DFT results

Formula; Case; Method; Remark; Result
aqueous cleavage of the Si-N bond of Si(OPO(OH)2)(OH)2-NHSiH3 (a cluster model of nitride in phosphoric acid) by H3PO4; plus 3 explicit H2O, etchant conc. 1 M, proceeding associatively; LC-ωPBE-D3(BJ)/SMD//B3LYP-D4; "this method missed its lab check; ωB97M-V's Si-N barriers are far below those from measured etch rates"; "Δ‡G at 25 °C (greatest increase from the reactants or any preceding local minimum) 34.5 kJ/mol; log10 k (Eyring, per bond, k in s⁻¹, 25 °C, 1 M etchant) 6.8"
aqueous cleavage of the Si-Si bond of SiH-Si across the dimer of a nine-atom cage cut from Si(100) and capped with H (a cluster model of silicon) by F⁻; plus 3 explicit H2O, etchant conc. 1 M, proceeding associatively; ωB97M-V/C-PCM//B3LYP-D4; this method missed its lab check; "Δ‡G at 25 °C (greatest increase from the reactants or any preceding local minimum) 78.8 kJ/mol; log10 k (Eyring, per bond, k in s⁻¹, 25 °C, 1 M etchant) -1.0"
the aqueous cleavage of the Si-H bond of Si(SiH3)(CH3)(OH)-H (a cluster model of silicon with carbon) by OH⁻; 3 further explicit waters, etchant at 1 mol/L, associative path; DLPNO-CCSD(T)/CBS//B3LYP-D4 plus ωB97M-V/SMD solvation; this method missed its lab check; "Δ‡G at 25 °C (greatest increase from the reactants or any preceding local minimum) 66.1 kJ/mol; log10 k (Eyring, per bond, k in s⁻¹, 25 °C, 1 M etchant) 1.2"
aqueous oxidation of the Si-Si bond of SiH(OSiH3)2-SiH3 (a cluster model of silicon's native oxide) by H2O2; explicit solvation by 3 extra waters, 1 molar etchant, oxidation in more than one elementary step; ωB97M-V/C-PCM//B3LYP-D4; this method missed its lab check; "Δ‡G at 25 °C (greatest increase from the reactants or any preceding local minimum) 110.1 kJ/mol; log10 k (Eyring, per bond, k in s⁻¹, 25 °C, 1 M etchant) -6.5"
aqueous cleavage of the Si-O bond of Si(OH)3-OCH3 (a cluster model of deposited SiO2) by HF with H3O⁺; associative route in 1 M pre-associated etchant with 3 extra explicit solvent waters; PBE0-D3(BJ)/SMD//B3LYP-D4; this method missed its lab check; "Δ‡G at 25 °C (greatest increase from the reactants or any preceding local minimum) 59.2 kJ/mol; common logarithm of the transition-state theory (TST) rate per bond per second with 1 molar pre-associated etchant at 25 °C 2.4"
H3PO4-induced gallium–oxygen bond cleavage in [Ga(OH)3–OSi(OH)3]⁻ (a molecular model of gallium silicate) in aqueous medium; microsolvated by 3 extra waters, 1 mol/L etchant, metal binds the entering ligand first; PBE0-D3(BJ)/SMD//B3LYP-D4; "this method missed its lab check; the metal has fewer neighbors than in many solids, so may react far more easily than its film; the metal may hold too few waters; ωB97M-V's barriers on metals are below measured ones; forms with a further bridge, which can be much lower, were left out"; "Δ‡G at 25 °C (greatest increase from the reactants or any preceding local minimum) 33.2 kJ/mol; log10 k (Eyring, per bond, k in s⁻¹, 25 °C, 1 M etchant) 7.0"
reaction in which H2O2 in water oxidizes the silicon–germanium bond of the SiGe model cluster SiH3-GeH3; explicit solvation by 3 extra waters, 1 molar etchant, oxidation in more than one elementary step; PBE0-D3(BJ)/SMD//B3LYP-D4; "this method missed its lab check; ωB97M-V's barriers for Ge and SiGe are far above those from measured etch rates"; "Δ‡G at 25 °C (greatest increase from the reactants or any preceding local minimum) 120.7 kJ/mol; log10 k (Eyring, per bond, k in s⁻¹, 25 °C, 1 M etchant) -8.4"
the aqueous cleavage of the B-N bond of B(OH)2-NHB(NH2)2 (a cluster model of boron nitride) by F⁻; 3 further explicit waters, etchant at 1 mol/L, associative path; r2SCAN-D4/SMD//B3LYP-D4; this method missed its lab check; "Δ‡G at 25 °C (greatest increase from the reactants or any preceding local minimum) 62.2 kJ/mol; log10 k (Eyring, per bond, k in s⁻¹, 25 °C, 1 M etchant) 1.9"
aqueous hydrolysis of the Si-O bond of Si(NH2)2(OH)-OSiH3 (SiON cluster model) assisted by H3PO4; plus 3 explicit H2O, etchant conc. 1 M, proceeding associatively; LC-ωPBE-D3(BJ)/SMD//B3LYP-D4; "this method missed its lab check; probably overstates the barrier, as another protonated group would leave first"; "Δ‡G at 25 °C (greatest increase from the reactants or any preceding local minimum) 58.4 kJ/mol; log10 k (Eyring, per bond, k in s⁻¹, 25 °C, 1 M etchant) 2.6"
aqueous cleavage of the Ga-N bond of [Ga(OH)3-NH2]⁻ (a cluster model of GaN in an alkali) by F⁻; microsolvated by 3 extra waters, 1 mol/L etchant, metal binds the entering ligand first; r2SCAN-D4/SMD//B3LYP-D4; "this method missed its lab check; continuum solvation is poor at so high a charge; the metal has fewer neighbors than in many solids, so may react far more easily than its film; the metal may hold too few waters; ωB97M-V's barriers on metals are below measured ones"; "Δ‡G at 25 °C (greatest increase from the reactants or any preceding local minimum) 35.9 kJ/mol; log10 k (Eyring, per bond, k in s⁻¹, 25 °C, 1 M etchant) 6.5"
hydrolysis of the Si–Ge bond in the SiGe cluster model SiH3-GeH3 by H2O in aqueous solution; associative reaction in pure water with 3 more waters included explicitly, alternative to the lowest route found; ωB97M-V/SMD//B3LYP-D4; "this method missed its lab check; rough, as a constrained structure stands in for a saddle; ωB97M-V's barriers for Ge and SiGe are far above those from measured etch rates"; Δ‡G at 25 °C (greatest increase from the reactants or any preceding local minimum) 118.5 kJ/mol
the aqueous cleavage of the Si-O bond of Si(OSiH3)F2-OSiH3 (a cluster model of SiO2) by HF; 2 further explicit waters, etchant at 1 mol/L, associative path; LC-ωPBE-D3(BJ)/SMD//B3LYP-D4; "this method missed its lab check; rough, as its top isn't a saddle"; "Δ‡G at 25 °C (greatest increase from the reactants or any preceding local minimum) 47.3 kJ/mol; log10 k (Eyring, per bond, k in s⁻¹, 25 °C, 1 M etchant) 4.5"